Formula	Space group	System	Theory	Remark	Result
O incorporated interstitially just under the mixed Ni–Si termination of NiSi(010)	-	lattice parameters ordered b < a < c, 1.7 atoms nm⁻² O, minimum-energy site 2.15–4.3 Å into the slab	rev-vdW-DF2	metastable, as a structure with a displaced host atom lies lower	lowest of the three vibrational frequencies of O (host atoms fixed) 292 cm^-1; frequency ν of the second stiffest of the three localized O modes with the host held fixed 360 cm^-1; highest of three vibrational eigenfrequencies with only the O atom free to move 557 cm^-1
O-precovered Ru(0001) (0.25 ML, hcp sites, 2×2)	-	C atom (bonded to 2 H, N and C; C-N 1.47 Å, C-C 1.52 Å) of intact adsorbed Hf(NEtMe)4, θ = 0.57 nm⁻²	PBEsol ΔSCF on r2SCAN+rVV10 geometries	its lab check passed, but had no case like this	BE(C 1s) relative to the Fermi edge with single-line experimental calibration 285.40 eV
non-crystalline In-Zn oxide of metal composition In:Zn = 1:5	-	O atom (bonded to 4 Zn; 3.12 Å from the defect) at interstitial H (charge +1; as a hydroxyl; nearest metals Zn at 2.3 Å, Zn at 2.4 Å, Zn at 2.6 Å, Zn at 2.7 Å and Zn at 2.8 Å)	HSE06 on r2SCAN geometries	such values missed their lab check; a learned potential made the glass; includes a lasting rearrangement of the glass	electric quadrupole coupling constant C_Q of the O-17 nucleus 2.70 MHz
reaction AlH(CH3)2* → AlH(CH3)* + CH3* on Al-terminated RuAl(100) precovered with 1.9 dmbd per nm²	-	1.61 nm² cell, dmbd: 2,3-dimethylbutadiene	RPBE//rev-vdW-DF2	this method puts whole depositions too far uphill; the program warned about an electronic state	reaction energy E_rxn, non-interacting separate adsorbates -0.15 eV
monoclinic zirconia	P21/c	tantalum-on-zirconium substitution paired with an yttrium-on-zirconium substitution, charge +1, spin 1/2, about C1 symmetry, nucleus: Zr with 7 O at 2.03 to 2.34 Å, 2.17 Å from the atom with the most spin	hybrid DFT (HSE06)	the isotropic part is numerically unsure by about 3 MHz; the isotropic part lacks core polarization	A(⁹¹Zr) principal value (smallest in magnitude) 10.5 MHz; intermediate-magnitude principal value of the ⁹¹Zr hyperfine tensor 11.4 MHz; ⁹¹Zr principal hyperfine coupling constant of largest magnitude 12.8 MHz
hexagonal La2O3	P-3m1	Al on La's site next to N on O's site, in its lowest form at each charge	DD-r2SCAN	the supercell may bias an open shell's anisotropy; not checked against measurements	∂E^f/∂ε_biax, (001) plane, tensile ε > 0, q = +4, EF = VBM -26 meV/%; strain derivative of the defect formation energy for uniaxial stress along [100] (tensile strain positive), charge state +4, EF at the VBM, minimum over defect orientations -32 meV/%; strain coefficient of the formation energy (tension positive) for uniaxial loading along [100] with free lateral relaxation, most positive over orientations, charge +4, Fermi level at EV 21 meV/%
the reactant complex of the gas-phase protolysis MoO(CH3O)3Cl + CH3OH → MoO(CH3O)4 + HCl	-	singlet	r2SCAN-D4//ωB97X-D3(BJ)	not checked against measurements	enthalpy minus the summed enthalpies of the isolated reactants, all at 298 K -50.7 kJ mol⁻¹
monoclinic gallium oxide	-	cadmium-on-gallium substitution, Ga sublattice position coordinated by 6 O atoms, mean separation 2.00 Å, total spin magnetization 2 μB (charge state +1), 1 μB (charge state 0)	DD-r2SCAN	such values missed their lab check	relaxation energy in charge state +1, from the equilibrium geometry of charge state 0 0.91 eV; Huang–Rhys S of the final charge state +1 after a vertical transition at the geometry of charge state 0 26; effective vibrational energy ħΩ of the charge +1 state along the +1/0 configuration coordinate 28 meV; relaxation energy in charge state 0, from the equilibrium geometry of charge state +1 1.30 eV; Huang–Rhys S of the final charge state 0 after a vertical transition at the geometry of charge state +1 32; effective vibrational energy ħΩ of the charge 0 state along the +1/0 configuration coordinate 35 meV
gas-phase oxidative addition Ir(EtCp)(CO) + H2O → IrH(EtCp)(OH)(CO)	-	-	ωB97X-D3(BJ)	-	Hirshfeld partial charge on the Ir atom of the first reactant 0.02 e; r(O-H) for the reacting bond of reactant 2 0.96 Å; Mayer bond index for the O-H bond that reacts in the second reactant 1.00; oxygen partial charge in reactant 2 (Hirshfeld scheme) -0.33 e
amorphous In-Ga-Zn oxide (In:Ga:Zn = 2:1:3)	-	O atom (bonded to 3 In and 1 Zn; 3.11 Å from the defect) at an O vacancy (charge +2; the missing O was bonded to 2 In and 1 Zn; nearest metals Zn at 2.1 Å, In at 2.4 Å, In at 2.8 Å, Zn at 3.1 Å and Zn at 3.1 Å)	DFT (r2SCAN)	not checked against measurements; a learned potential made the glass; includes a lasting rearrangement of the glass; without the cell's charged background, about 0.2 eV higher per unit of positive charge; with the core hole its sign may differ	O 1s BE shift (initial state only) vs. mean O BE of the defect-free film 0.26 eV; initial-state oxygen 1s core-electron binding energy minus that of the same atom without the defect 0.18 eV
alpha-Al2O3	R-3c	W on Al's site, net spin 1 μB at charge +2 and 2 μB at charge +1	DD-r2SCAN	a lower state was found; from an extrapolated curve; such barriers missed their lab check, and real ones can be far lower	Eb,p (classical, CC diagram, q = +1 before capture) 1.67 eV
bixbyite yttrium oxide	-	tin-on-yttrium substitution, Y sublattice position coordinated by 6 O atoms, mean separation 2.28 Å, total spin magnetization 1 μB (charge state 0), 0 μB (charge state -1)	HISS	one charge is never the lowest (negative U); this method missed its lab check	(-/0) charge transition level above the VBM 4.19 eV; (-/0) charge transition level below the CBM 2.23 eV
monoclinic Hf0.75Zr0.25O2, space group P21/c, doped with lanthanum (12.5% of cation sites) and containing 3.12% compensating oxygen vacancies	-	stress-free, Hf21Zr7La4O62 SQS supercell, one configuration	DFT-PBEsol	not checked against measurements	ΔE relative to the polar Pca2_1 phase -17.7 meV per formula unit
N-terminated (10-11) surface of epsilon-phase TaN containing one W-on-Ta point defect at a depth of 3.3 Å	-	-	rev-vdW-DF2	this method missed its lab check on pure metals	substitution energy E_sub (W on the Ta site, elemental solid reference states) 1.43 eV
bare Ir(111)	-	ordered monolayer of the thiol C2H6S (R-SH → RS* + ½ H2, R = ethyl)	rev-vdW-DF2	not checked against measurements; a thicker slab probably binds a little more strongly; a small difference, which magnifies errors	reaction energy per additional molecule as coverage goes from 3.93 to 4.49 nm⁻² (negative if favourable) -1.5 eV; reaction energy per additional molecule as coverage goes from 4.49 to 5.24 nm⁻² (negative if favourable) -1.3 eV
ZrF4(100) in the β phase	-	ligand transfer F* + SiCl4 → Cl* + SiFCl3, which hands Cl to a top Zr atom (originally bonded to 6 F; already with 2 Cl in place of as many F), 1.54 nm² slab cell	transition-state theory on ωB97M-V//r2SCAN+rVV10	r2SCAN+rVV10 missed its lab check on barriers	log10 of the rate of passing over the activation barrier in s⁻¹ per available site, gas reactant at 1 Torr, 150 °C -12.0; log10 of the rate of passing over the activation barrier in s⁻¹ per available site, gas reactant at 1 Torr, 250 °C -9.6; log10 of the rate of passing over the activation barrier in s⁻¹ per available site, gas reactant at 1 Torr, 350 °C -7.8; log10 of the first-order rate constant in s⁻¹ for reaction of the adsorbed reactant at 150 °C -6.9; log10 of the first-order rate constant in s⁻¹ for reaction of the adsorbed reactant at 250 °C -3.3; log10 of the first-order rate constant in s⁻¹ for reaction of the adsorbed reactant at 350 °C -0.8